r2SCAN+rVV10 predicts that a 1T-PtSe₂-monolayer-supported Ni3 cluster (most stable isomer lying flat on the surface) has a shortest Ni-Ni distance within the cluster of 2.47 Å, a shortest distance to a surface Se atom of 2.21 Å, a net Bader charge on the cluster of 0.74 e, a net Hirshfeld spin moment on the cluster of 0.0 μB and an adhesion energy against the free cluster frozen in this shape (positive if bound) of 5.19 eV.